First-principles data

Task: estimate the optB88-vdW//rev-vdW-DF2 result for the reaction CH3N* → CH3* + N* on Ir(111) (remark: not checked against measurements).
Answer: reaction energy (each species adsorbed separately) 0.40 eV

Task: estimate the HSE06 on r2SCAN geometries result for a Ga atom (bonded to 4 O; 3.39 Å from the defect) at an O vacancy holding one H (charge -1; as H on metal; the missing O was bonded to 1 In and 2 Ga; nearest metals Ga at 1.9 Å, In at 2.0 Å, Ga at 2.4 Å, Ga at 3.4 Å and Ga at 3.6 Å) in amorphous In-Ga-O with In:Ga = 1:5 (remark: such values missed their lab check; a learned potential made the glass; metals trap two of the electrons, and in HSE06 such forms are almost never as stable as charge +1).
Answer: quadrupole coupling C_Q of ⁷¹Ga 19.9 MHz

Task: estimate the r2SCAN-D4/SMD//B3LYP-D4 with no outer waters result for the reaction [Ag(H$_{2}$O)$_{5}$]⁺ + C$_{3}$H$_{4}$N$_{2}$ ⇌ [Ag(C$_{3}$H$_{4}$N$_{2}$)(H$_{2}$O)$_{2}$]⁺ + 3 H$_{2}$O in water (ligand, in any protonation state: imidazole) (remark: the same calculation in ωB97M-V/SMD missed its lab check; the method's mean absolute error on like measurements is 8.8 log units; a structure keeps a stray imaginary mode).
Answer: log10 of the binding constant at 25 °C 6.2

Q: What does RPBE+D4 give for Cu(111) under a methylated silica monolayer that faces it with 4 methyl groups per Si8O12 cell (low-k model surface) (remark: not checked against measurements; an idealized interface)?
A: The work of adhesion is 0.207 J/m².

Task: estimate the r2SCAN-D4/SMD//B3LYP-D4 with no outer waters result for the aqueous equilibrium [Ce(C2H3O2)(H2O)7]²⁺ + C2H3O2⁻ ⇌ [Ce(C2H3O2)2(H2O)6]⁺ + H2O (ligand, in any protonation state: acetate) (remark: the same calculation in ωB97M-V/SMD missed its lab check; the method's mean absolute error on like measurements is 8.8 log units; Ce's f orbital was held fixed, which can move it by several kJ/mol).
Answer: log10 of the binding constant at 25 °C 7.1

Q: What does LC-ωPBE-D3(BJ)/SMD//B3LYP-D4 give for the aqueous cleavage of the Si-Si bond of SiH(OSiH3)2-SiH3 (a cluster model of silicon's native oxide) by HF (1 M etchant, 3 more waters treated explicitly, associative channel) (remark: this method missed its lab check; the change with temperature is unreliable)?
A: The log10 of the Eyring rate per bond in s⁻¹ (80 °C, 1 mol/L of etchant) is -3.6.

Task: estimate the BEEF-vdW on rescaled rev-vdW-DF2 geometries result for one Pt atom filling a single Ni vacancy 4.3 Å beneath the Al-terminated (100) facet of NiAl (remark: the same calculation in rev-vdW-DF2 missed its lab check on pure metals; the clean slab may be magnetic).
Answer: substitution energy (Pt taken from solid Pt, Ni returned to ferromagnetic solid Ni) -0.43 eV

Task: estimate the RPBE//rev-vdW-DF2 result for the MoSi$_{2}$(110) surface step HCN(a) → CN(a) + H(a) (tetragonal phase, Mo/Si-terminated) (remark: a much lower path may exist).
Answer: activation barrier from the adsorbed reactant 1.49 eV and energy of the transition state relative to the gas-phase reactant 0.01 eV

Task: estimate the transition-state theory on HSE06-D3(BJ)//r2SCAN+rVV10 result for HfCl4 adsorbed on a full inhibitor layer of (dimethylamino)trimethylsilane (bound by SiMe3(NMe2) + H* → SiC3H9* + C2H7N; 2.5 per nm²), less one molecule per cell, on amorphous HfO$_{2}$ film surface with an areal OH density of 6.7/nm² (1.19 nm² supercell, gas pressure 10 Pa) (remark: not checked against measurements; one patch of a glass that a learned potential made; with estimated vibrations).
Answer: log10 of the equilibrium fractional coverage by the intact molecule, ignoring reactions (250 °C) 0.0

Task: estimate the r2SCAN on r2SCAN+rVV10 geometries result for a C atom (bonded to 2 H, C and Al; one of 2 alike) of intact adsorbed AlEt3 on bare (111)-oriented copper surface (1.14 nm⁻² coverage).
Answer: Bader charge of C (ground state) -0.56 e, Bader charge of C (with the core hole, counting its charge) -1.29 e and adsorbate's gain of Bader electrons with the core hole (which overstates the charge transfer) 0.52

Q: What does r2SCAN on HSE06 geometries give for a Cd interstitial in elemental silicon (charge +1, spin 1/2, about Td symmetry, nucleus: Si with 4 Si at 2.35 to 2.36 Å, 4.72 Å from the atom with the most spin, mean of 4 alike) (remark: this charge is never the stable one; probably depends on the cell's size)?
A: The net spin on the atom (in its Voronoi cell) is 0.003 electrons.

Task: estimate the DFT-r2SCAN result for interstitial Cl in amorphous In-Ga-Zn oxide (In:Ga:Zn = 4:1:1) (charge -1, as a chloride ion, with Cl bonded to Zn at 2.31 Å, Zn at 2.52 Å, In at 2.63 Å) (remark: a learned potential made the glass).
Answer: highest harmonic wavenumber of the defect's atoms, with the host held 238 cm-1 and Bader charge of that Cl -0.64 e

Q: What does DFT-PBEsol give for Ca-Nb co-doped wurtzite GaN with 16.7% Ca and 8.33% Nb on the cation sites (σ = 0, monodomain, single SQS configuration, Ga$_{36}$Ca$_{8}$Nb$_{4}$N$_{48}$) (remark: the same calculation in r2SCAN+rVV10 missed its lab check)?
A: The piezoelectric constant d33 is 7.3 pm/V, the piezoelectric constant d31 is -3.2 pm/V, the piezoelectric constant d15 is -4.8 pm/V and the piezoelectric constant d33,f of a clamped film (along c) is 4.53 pm/V.

Q: What does DFT-HSE06 give for an Ag substitutional on In in InAl$_{7}$N$_{8}$ (Cm) (ordered alloy) (remark: less sure for a partly filled d or f shell; the host's gap may be too narrow)?
A: The transition level above valence band (+1/0) is 1.07 eV, the transition level below conduction band (+1/0) is 3.48 eV, the transition level above valence band (0/-1) is 1.72 eV, the transition level below conduction band (0/-1) is 2.83 eV, the transition level above valence band (-1/-2) is 2.44 eV and the transition level below conduction band (-1/-2) is 2.11 eV.

Task: estimate the detailed balance with unit sticking on r2SCAN+rVV10//rev-vdW-DF2 result for CH$_{3}$NH$_{2}$ on (131)-oriented C54 TiSi$_{2}$ with a mixed Si/Ti terminating layer (crystal axes chosen so that a < b < c) (remark: the same calculation in rev-vdW-DF2 missed its lab check on binding energies).
Answer: log10 of the desorption rate constant in s⁻¹ (200 °C) -1.4, log10 of the desorption rate constant in s⁻¹ (300 °C) 1.6 and log10 of the desorption rate constant in s⁻¹ (400 °C) 3.7

Q: What does DFT-PBEsol give for Mo$_{65}$O$_{35}$ in amorphous form (generated by melt quenching) (remark: a learned potential made the glass)?
A: The density of states at the Fermi level is 0.55 states/(eV atom).